First-principles data

formula & symmetry & theory & unscreened free-electron (Drude) plasma energy [eV] & smallest principal Drude plasma energy ħω_p [eV] & first (lowest) plasmon energy [eV] & solar absorptance of an opaque sample [%] & daylight transmittance of a 10 nm film [%] & hyperbolic window width [eV] \\
\hline
GaNi$_{3}$Te$_{2}$ & P6$_{3}$/mmc & r²SCAN+rVV10 & 4.04 & 1.57 & 17.05 & 47 & 34 & 0.00 \\